{"formula": "Ti2Ac2O7", "sg": "Cmc21", "case": "gap: G0W0, wavelength: 193, period: 100, width: 30, height: 150", "xc": "r2SCAN with the gap of G₀W₀@r2SCAN, with independent particles", "thin-film refractive index (n) at λ = 193 nm": 2.69, "film extinction coefficient at 193 nm": 1.14}
{"formula": "GdKS2", "sg": "R-3m", "case": "gap: HSE06, wavelength: 193, period: 100, width: 30, height: 150", "xc": "r2SCAN with the gap of HSE06, with independent particles", "thin-film refractive index (n) at λ = 193 nm": 2.36, "film extinction coefficient at 193 nm": 0.89}
{"formula": "Al2GaSI5", "sg": "P-1", "case": "gap: HSE06, wavelength: 193, period: 100, width: 30, height: 150", "xc": "r2SCAN with the gap of HSE06, with independent particles", "thin-film refractive index (n) at λ = 193 nm": 2.09, "film extinction coefficient at 193 nm": 1.04}
{"formula": "NdDyNi3P3O", "sg": "P4/nmm", "case": "gap: HSE06, wavelength: 193, period: 100, width: 30, height: 150", "xc": "r2SCAN, with independent particles", "thin-film refractive index (n) at λ = 193 nm": 2.33, "film extinction coefficient at 193 nm": 1.40}